Simulation summary

Compound & Space group & System & Functional & Remark & Result & experiment \\
\hline
B$_7$As$_3$Sb$_4$ & R3 & - & r2SCAN & - & heat of formation 0.18 eV per atom & - \\
Cu$_2$Ta$_2$C & R-3m & - & SevenNet-l3i5 (machine-learned potential) & - & second-order elastic constant C$_{44}$ 56.14 GPa; Poisson's ratio (Voigt–Reuss–Hill average) 0.366; longitudinal sound speed in the polycrystalline material 4.650 km/s; S-wave velocity of the polycrystalline material 2.138 km/s; elastic Debye temperature θ$_D$ 298.0 K & - \\
Co2B & I4/mcm & +1.2% biaxial strain in the (001) plane & LDA & - & net spin moment 0.50 μB per atom & unstrained Co2B (Al2Cu type, I4/mcm): saturation moment per atom 0.507 μB (bulk magnetic measurements) \\
Cd$_2$MgCaBa$_2$N$_2$As$_2$ & Cm & - & PET-MAD-S 1.6 (machine-learned potential) & without LO-TO splitting & highest optical phonon frequency at Γ 478 cm-1 & - \\
TiSi (titanium monosilicide) & Cmmm & +1% [001] uniaxial strain & r2SCAN & without LO-TO splitting & highest optical phonon frequency at Γ 358 cm-1 & - \\
ZnSiP2 & Pna21 & +1.5% uniaxial strain along [100], other dimensions held & MACE-MPA-0 (machine-learned potential) & - & strain energy 1.878 meV per atom; uniaxial stress σ (positive in tension) 2.011 GPa & - \\
C5H4F2OS2 & C2/c & +0.5% biaxial strain in the (100) plane & r2SCAN+rVV10 & - & theoretical smallest valence-to-conduction band gap at the same k-point 3.512 eV & - \\
NiPtZr$_2$Si$_4$ & Cmc2$_1$ & Cmc21 ordering, 100% unlike pairs & revTPSS & doubtful: it includes the strain energy of another functional's geometry & heat of formation -0.59 eV per atom & - \\
Zn$_4$Pt$_5$Mn & P4/mmm & - & PBEsol & - & ρ 15.26 g cm⁻³; average nearest-neighbor distance 2.656 Å; a-axis length 2.843 Å; lattice constant c 17.40 Å; average of the 12 shortest interatomic distances from the Mn site 2.730 Å & - \\
Ti4Ru3 & R-3 & - & PET-OMat-S (machine-learned potential) & - & second-order elastic constant C$_{44}$ 92.35 GPa; Poisson's ratio (Voigt–Reuss–Hill average) 0.309; longitudinal sound speed in the polycrystalline material 6.123 km/s; S-wave velocity of the polycrystalline material 3.219 km/s; elastic Debye temperature θ$_D$ 435.7 K & - \\
Sc2AgLi & Cmcm & - & r2SCAN & - & V/N 20.2 Å³/atom & - \\
C6H6ClNO & P21 & - & LDA & doubtful: it includes the strain energy of another functional's geometry & heat of formation -0.26 eV per atom & - \\
AlAg$_4$Sc$_5$ & P4/mmm & (100) plane strained biaxially by +1.5% & PBEsol & - & density of states N(E) averaged over approximately E$_F$ ± 0.2 eV 0.772 states/eV per atom; strain energy 1.962 meV per atom; average in-plane stress (tensile positive) 1.216 GPa & - \\
ordered Mg$_{0.25}$Cd$_{0.25}$Hg$_{0.5}$Te & Pmm2 & - & r2SCAN & - & K$_0$ 39 GPa & - \\
BaS (barium monosulfide) & P6$_3$/mmc & - & HSE06 & - & theoretical smallest valence-to-conduction band gap at the same k-point 3.165 eV; arithmetic mean of the Voigt and Reuss shear moduli 22.97 GPa; VRH-averaged elastic modulus E 58.45 GPa; second-order elastic constant C$_{11}$ 67.48 GPa; second-order elastic constant C$_{12}$ 31.51 GPa; second-order elastic constant C$_{13}$ 22.18 GPa & BaS (NaCl type, Fm-3m): smallest direct gap 3.94 eV (single crystal, 2 K, direct gap at X point) \\
rock salt indium monoarsenide & - & - & r2SCAN+D3(BJ) & - & density of states N(E) averaged over approximately E$_F$ ± 0.2 eV 0.540 states/eV per atom; average Fermi velocity 8.087 10⁵ m/s & - \\
TaMoCo5Ru & P4/mmm & - & LDA & doubtful: it includes the strain energy of another functional's geometry & heat of formation -0.19 eV per atom & - \\
Ta$_2$PtS$_4$Se$_2$ & C2/m & - & OFR2 & - & density of states N(E) averaged over approximately E$_F$ ± 0.2 eV 0.147 states/eV per atom & - \\
Sn$_3$HfS$_4$Se$_2$Te$_2$ & Cm & (001) plane strained biaxially by -1.6% & r2SCAN+D3(BJ) & - & V/N 25.7 Å³/atom & - \\
Ti$_5$Co$_6$Ta & Cmmm & at 5 GPa & mTASK & doubtful & net spin moment 0.53 μB per atom & - \\
Ca2SnN2 & C2/m & - & r2SCAN & - & density of states N(E) averaged over approximately E$_F$ ± 0.2 eV 0.127 states/eV per atom; arithmetic mean of the Voigt and Reuss shear moduli 54.22 GPa; VRH-averaged elastic modulus E 132.9 GPa; Poisson's ratio (Voigt–Reuss–Hill average) 0.226; longitudinal sound speed in the polycrystalline material 5.827 km/s; S-wave velocity of the polycrystalline material 3.468 km/s & - \\
BiInCs$_2$I$_6$ & R3 & - & mTASK & - & hole conductivity effective mass (directional harmonic mean) 0.083 m0 & - \\
ordered TiSi$_{0.5}$Ge$_{0.5}$O$_4$ & I-4m2 & - & PBEsol+U & - & electron band mass 3.04 m0 & - \\
ordered Hg$_{0.6}$Zn$_{0.4}$Se & Cm & - & Stillinger-Weber (force field) & - & lowest zone-centre optic mode frequency (negative when imaginary) 48.95 cm-1 & - \\